Simulation summary

formula & space group & case & experiment & theory & remark & result \\
\hline
Hg5SSe2Te2 & R3m & - & - & Stillinger-Weber (force field) & - & single-crystal elastic constant C44 15.60 GPa \\
TiZr2N3 & P-3m1 & - & - & DFT-PBEsol & - & cell volume per atom 11 A^3/atom \\
Sn4Co3Au & P2/m & - & - & DFT-r2SCAN & - & DOS near E_F (about ±0.4 eV) 0.677 states/eV per atom \\
common salt & - & (001)-cut slab, around 14 angstroms thick, outermost sodium swapped out for potassium & - & DFT-PBE & - & calculated E_g^dir 4.702 eV \\
Be2SiGeAs4 & I-4 & - & - & DFT-PBEsol & - & energy relative to the composition-weighted average of BeGeAs2 and BeSiAs2 in their I-42d forms 0.425 meV atom⁻¹ \\
potassium bismuthate & R-3c & - & - & HSE06@PBE & doubtful: the step to a band edge, which was taken from another method's bands, may not hold here & calculated E_g^dir 0.530 eV \\
NiPt3Si4 & Cm & - & - & PET-OMat-S (machine-learned potential) & - & Hill shear modulus 65.14 GPa; aggregate Young's modulus Y (VRH) 173.3 GPa; VRH Poisson's ratio 0.331; longitudinal sound velocity v_l (polycrystalline) 4.881 km/s; polycrystalline shear wave velocity 2.456 km/s; Debye characteristic temperature from elastic data 336.0 K \\
GaZnPS (11-20) & R3m & 7.6 Å thick film & - & DFT-PBE & - & electron affinity (EA) 3.7 eV \\
WMoN2 & P3m1 & neutral Mo vacancy (site 2 of 2), 32-atom cell & - & optB88-vdW & - & DOS near E_F (about ±0.4 eV) 0.372 states/eV per atom \\
ordered Ga0.8Al0.2Sb & R3m & - & - & PET-MAD-S 1.6 (machine-learned potential) & - & cell volume per atom 29 A^3/atom \\
delta-titanium(II) hydride & Fm-3m & - & - & DFT (LDA) & - & DOS near E_F (about ±0.2 eV) 0.590 states/eV per atom; average v_F 1.894 10⁵ m/s \\
SnSi2C3 & I-4m2 & neutral C interstitial, 30-atom cell & - & AM05 & doubtful: the moment doesn't fit the electron count, so bands are partly filled on this k-mesh & net spin magnetic moment per cell 0.788 Bohr magnetons; maximum spin magnetic moment on a single atom 0.128 Bohr magnetons \\
costibite cobalt sulfoantimonide (1 0 0) & - & 3.6 Å thick film & - & SevenNet-l3i5 (machine-learned potential) & - & specific surface energy 0.7 J/m2 \\
PdTiSi2 (1 0 0) & Pmn21 & 7.8 Å thick film & - & DFT-PBE & doubtful: it includes the strain energy of another functional's geometry & specific surface energy 1.1 J/m2 \\
Al2Ga2C3 (11-20) & R-3m & 6.7 Å thick film & - & PBE+D3(BJ) & - & ionisation energy 4.8 eV \\
In3PAs2 & Imm2 & (010) surface, 6.3 Å film & - & DFT (LDA) & - & specific surface energy 0.7 J/m2 \\
SnSi5 (1 0 0) & I-4m2 & slab thickness 4.0 Å, H-passivated & - & DFT (LDA) & doubtful: it includes the strain energy of another functional's geometry & surface formation energy with respect to the bulk and H2 molecules 0.066 J/m2 \\
hafnium(IV) carbide & - & (001)-cut slab, around 12 angstroms thick, outermost hafnium swapped out for niobium & - & DFT-r2SCAN & - & DOS near E_F (about ±0.2 eV) 0.176 states/eV per atom \\
nickelous oxide (1 0 1) & P42/mmc & 12.1 Å thick film & NiO (NaCl type, Fm-3m): work function 5.55 eV & DFT-r2SCAN & - & WF 5.0 eV \\
copper & - & (001)-cut slab, around 11 angstroms thick, outermost copper swapped out for iridium & - & DFT-PBE & - & WF 5.6 eV \\
AlIn2Sb2As & P3m1 & neutral indium-on-aluminum antisite, pure-element reservoirs, 24-atom supercell & - & DFT-PBEsol & - & E_form 0.2 eV \\
Hf3Se5S & - & two-dimensional crystal & - & DFT-PBE & - & electron affinity (EA) 5.0 eV \\
Zn3PrSi2 & P6/mmm & - & - & PW91 & doubtful: the run may have ended in a false, metastable or unconverged electronic or spin state & DOS near E_F (about ±0.4 eV) 1.084 states/eV per atom; spin polarisation of the electronic states near the Fermi level 60.77 %; maximum spin magnetic moment on a single atom 2.443 Bohr magnetons \\
MgAs2O6 & C2/m & - & - & SCAN & doubtful: it includes the strain energy of another functional's geometry & ΔE_f -1.7 eV/atom \\